formula & system & method & remark & result \\
\hline
silanol-terminated SiO2 (α-cristobalite, (101) face) with 4.9 single ≡Si–OH sites per nm² & O atom (bonded to O and Si of the surface) of adsorbed atomic O, surface coverage 0.61 nm⁻² & r2SCAN+rVV10 & at best metastable, as a reacted form is lower; a bond of the surface opens & distance from O to the surface O atom it is bonded to 1.49 Å; adsorbate–surface O–Si bond length 1.66 Å; height along the surface normal, measured from the adsorbate-free slab's topmost heavy atom -1.0 Å \\
ZnO & O self-interstitial, 0 charge state, slightly distorted from Cs to C1 symmetry & PBEsol at r2SCAN's lattice & - & O–O bond length at the defect 1.460 Å \\